{"formula": "amorphous InGaZnO4 with a low mass density of 4.75 g cm⁻³", "case": "Zn atom (bonded to 4 O at 1.90 to 2.06 Å), defect-free, melt-quenched sample 4", "xc": "DFT-r2SCAN", "remark": "such values missed their lab check; a learned potential made the glass", "electric quadrupole interaction constant C_Q(⁶⁷Zn) [MHz]": 35.3, "EFG asymmetry parameter η": 0.34}